Q: What does MS2 give for a sheet of Bi2BrICl4 (remark: doubtful: it includes the strain energy of another functional's geometry)?
A: The mixing energy relative to isostructural Bi2BrI5 and Bi2BrCl5 sheets is 2.517 meV atom⁻¹.

Task: estimate the PET-MAD-S 1.6+D3(BJ) (machine-learned potential) result for a sheet of Bi2BrI2Cl3.
Answer: mixing energy relative to isostructural Bi2BrI5 and Bi2BrCl5 sheets 6.216 meV atom⁻¹